Simulation summary

tetragonal spinel Cu₂GeO₄ by r2SCAN+U → calculated Kane energy of the transition across the least direct gap 0.00 eV, calculated height of the onset of absorption above the band gap 0.06 eV, birefringence at 589 nm 0.488, refractive index at 589 nm 2.40
Li7Mg2 in P-31m by r2SCAN, harmonic → lowest optical phonon at Γ (negative if imaginary) by r2SCAN 101 cm⁻¹, highest phonon at Γ without the LO shift by r2SCAN 319 cm⁻¹, lowest phonon among the waves that double the cell (negative if imaginary) by r2SCAN 47 cm⁻¹, most imaginary phonon (negative, or 0 if there is none) by r2SCAN 0 cm⁻¹, top of the phonon spectrum by r2SCAN 342 cm⁻¹, mean phonon frequency by r2SCAN 220 cm⁻¹
RbLa2Ti2NbO10 in P4mm by DFT (r2SCAN) → calculated band gap 2.3 eV
(301̄) intermetallic Ti₃Nb₂Mo surface in C2/m, #12 by DFT (r2SCAN) → surface energy 2.2 J/m2